Task: estimate the PBEsol ΔSCF on r²SCAN+rVV10 geometries result for a Cl atom (in BCl2; bonded to B; one of 2 alike) of reacted BCl3 (split into CH3BCl2 (with CH3 from the slab, with no bond to the surface) and Cl (on Si)) on amorphous SiO2 surface with OSiMe3 and OH densities of 2.1 and 2.1 nm⁻², respectively (0.69 nm⁻² coverage) (remark: its lab check passed, but had no case like this; one small patch, and a learned potential made the glass; the surface is metastable, as it has a lower form; other products may be lower).
Answer: Cl 2p3/2 BE (vs. E_vac of the adsorbate-free surface, one-point calibration to experiment) 205.04 eV